DFT results

When Ag2SmGe2 (I4/mmm) is calculated with PBEsol, the computed band gap Eg is 0.00 eV.